Task: estimate the r2SCAN+rVV10 result for SrSbSe2F in P4/nmm, no. 129.
Answer: magnetization M 0.0 μB/atom

Q: What does PBEsol, Reuss's bound at 300 K give for LaCo6Ni6B6 in R-3m?
A: The PBEsol Reuss bulk modulus KR at 300 K is 223 GPa.

Q: What does r2SCAN+rVV10 give for In2Sn17 in P1?
A: The magnetization M is 0.0 μB/atom.

Q: What does r2SCAN+D4 give for Ga13Sb10H3Te3 in Cm, no. 8?
A: The volume per atom is 27 Å3/atom.

Task: estimate the r2SCAN+rVV10 result for KI5O13 in P1, no. 1.
Answer: calculated density 4.84 g cm⁻³ and energy above the convex hull of competing phases 27 meV atom⁻¹

Task: estimate the r2SCAN+D4 result for H5IO3 in Pna2_1, no. 33.
Answer: E_form -0.9 eV per atom

Task: estimate the DFT-r2SCAN result for La2Pd2Pb in P4/mbm.
Answer: ξ0 (clean limit, r2SCAN) 1367 nm, clean-limit London penetration depth (r2SCAN) 67 nm, r2SCAN product λ⟨ω²⟩ of EPC constant and mean square phonon frequency 39 meV², logarithmic moment ω_log of the Eliashberg spectral function at the r2SCAN level 8.1 meV and defect-free depairing current density jdp 2 MA/cm²

Task: estimate the r2SCAN+rVV10 result for NiRb2P in P-3m1, no. 164.
Answer: calculated density 3.58 g cm⁻³, energy above the convex hull of competing phases 61 meV atom⁻¹, E_coh per atom 2.85 eV per atom and DOS(EF) 0.34 per eV per atom